First-principles data

formula  space group  system  theory  remark  surface energy [J/m²]
monoclinic NaScGe2O6(001) surface  No. 15  t_film = 10.7 Å  GGA-PBEsol  -  1.1
monoclinic V2CuGa(010) surface  No. 11  t_film = 9.4 Å  vdW-DF3-opt1  doubtful: it includes the strain energy of another functional's geometry  2.2
monoclinic CoAg3Cu2(100) surface  No. 12  t_film = 8.2 Å  r²SCAN  -  1.3
Ti5In4  I4/mmm  (110) surface, 21.4 Å film  GGA-PBEsol  -  1.7
orthorhombic Ni3Al(001) surface  No. 59  t_film = 4.3 Å  GGA-PBEsol  -  2.2
tetragonal RhGa3(100) surface  No. 136  t_film = 6.5 Å  HSE  doubtful: it includes the strain energy of another functional's geometry  1.6
NaBi2NbO6  P21/c  (010) surface, 9.1 Å film  GGA-PBEsol  -  0.6
orthorhombic Ti3AuAl2(010) surface  No. 65  t_film = 11.7 Å  SevenNet-l3i5 (machine-learned potential)  -  1.4
tetragonal MgZr2Au3(110) surface  No. 123  t_film = 8.7 Å  GGA-PBEsol  -  1.4
Ru4Ni3  C2/m  (001) surface, 22.8 Å film  DFT-LDA  doubtful: it includes the strain energy of another functional's geometry  3.3
cubic Ti6Ga2C(111) surface  No. 225  t_film = 4.7 Å  GGA-PBEsol  -  2.1
tetragonal Cu2CdSiS4(100) surface  No. 121  t_film = 13.5 Å  WC  doubtful: it includes the strain energy of another functional's geometry  0.9
cubic RuH(110) surface  No. 225  t_film = 5.6 Å  HISS  doubtful: it includes the strain energy of another functional's geometry  2.5
hexagonal WMo2Ru3(11-20) surface  No. 187  t_film = 4.1 Å  HSE  doubtful: it includes the strain energy of another functional's geometry  2.9
rhombohedral MgLaPd4In2(11-20) surface  No. 166  t_film = 4.5 Å  PET-OMAD-S (machine-learned potential)  -  1.0
Pb2CdSTe2  P-3m1  (11-20) surface, 13.0 Å film  vdW-DF-cx  doubtful: it includes the strain energy of another functional's geometry  0.6